Q: What does r2SCAN give for an O atom (bonded to 1 In and 2 Ga; 2.81 Å from the defect) at interstitial H (charge +1; as a hydroxyl; nearest metals Zn at 2.6 Å, In at 2.6 Å, In at 2.7 Å, Ga at 3.3 Å and Ga at 3.6 Å) in low-density a-InGaZnO₄ model with ρ = 4.75 g·cm⁻³ (remark: such values missed their lab check; a learned potential made the glass; includes a lasting rearrangement of the glass)?
A: The quadrupole coupling C_Q of ¹⁷O is 4.91 MHz and the field-gradient asymmetry η is 0.50.

Task: estimate the HSE06 on r2SCAN geometries result for an O atom (bonded to 3 In; 3.54 Å from the defect) at an O vacancy (charge +2; the missing O was bonded to 4 In; nearest metals In at 2.3 Å, In at 2.4 Å, In at 2.4 Å, In at 2.8 Å and In at 3.4 Å) in amorphous multicomponent oxide with In, Ga and Zn cations in a mole ratio of 10:1:1 (remark: such values missed their lab check; a learned potential made the glass; the sign means little, as η is near 1).
Answer: quadrupole coupling C_Q of ¹⁷O -2.64 MHz

Q: What does LAK on r2SCAN geometries give for an O atom (bonded to 3 In; 2.98 Å from the defect) at interstitial H (charge -1; as a hydroxyl; nearest metals In at 2.5 Å, In at 2.5 Å, In at 2.8 Å, In at 3.0 Å and In at 3.1 Å) in amorphous In-Ga-O with In:Ga = 3:1 (remark: such values missed their lab check; a learned potential made the glass; it may ionize in a larger cell; metals trap two of the electrons, and in HSE06 such forms are almost never as stable as charge +1; includes a lasting rearrangement of the glass)?
A: The quadrupole coupling C_Q of ¹⁷O is 4.28 MHz.

Q: What does HSE06 on r2SCAN geometries give for an O atom (bonded to 4 In; 3.35 Å from the defect) at an O vacancy (charge +2; the missing O was bonded to 2 In, 1 Ga and 1 Zn; nearest metals Zn at 2.0 Å, In at 2.3 Å, In at 2.4 Å, Ga at 2.5 Å and Ga at 2.7 Å) in amorphous In-Ga-Zn oxide (In:Ga:Zn = 4:2:3) (remark: such values missed their lab check; a learned potential made the glass)?
A: The quadrupole coupling C_Q of ¹⁷O is -3.03 MHz.